Simulation summary

We ran DFT (LDA) on a neutral missing Y atom in yttrium nickel gold arsenide Y2Ni4AuAs3 in P-4m2, tetragonal (30-site supercell, all Δμ = 0 relative to the elemental phases) (remark: doubtful: it includes the strain energy of another functional's geometry) and found that its formation energy is 4.89 eV.